selenium (Se) (C222_1, #20)
functional: HSE06 + spin-orbit coupling
undoped Seebeck coefficient (a, 900 K): -94 μV/K
undoped Seebeck coefficient (b, 900 K): 89 μV/K

MnGe2 (C2/m, #12)
functional: r2SCAN
Neel temperature: 578 K
mean field temperature: 719 K
Curie Weiss temperature: -292 K
magnon bandwidth: 281 meV

V4Pd5Pt4 (I4/m)
functional: r2SCAN + spin-orbit coupling
orbital moments (spins along c, Pt): 0.002 μB
orbital moments (spins along a, V): 0.045 μB

NaBC6H3F5 (P2_1, #4), mobile electrons
functional: r2SCAN + spin-orbit coupling
Seebeck coefficient at 300 K (doping 1e+21 per cm³): -9 μV/K

MgInGaF6 (P312, #149)
functional: r2SCAN
rms displacement at 298 K (F, c): 0.153 Å
rms displacement at 298 K (F, perpendicular to c): 0.131 Å

BiCrSe2 (R-3m)
functional: r2SCAN + spin-orbit coupling
magnetic anisotropy constant: 0.80 MJ/m³
magnetic anisotropy energy: 0.49 meV per magnetic atom

MgMnPt2 (P4/mmm, #123)
functional: r2SCAN
field gradient Vzz (Pt): 16.3 ×10²¹ V/m²
field gradient's asymmetry (Pt): 0.64

Fe2RhPt8 (C2/m, #12)
functional: r2SCAN + spin-orbit coupling
magnetic anisotropy constant: 4.21 MJ/m³
magnetic anisotropy energy: 2.1 meV per magnetic atom
magnetic anisotropy field: 14 T
magnetic hardness parameter: 3.15
bound on the energy product: 106 kJ/m³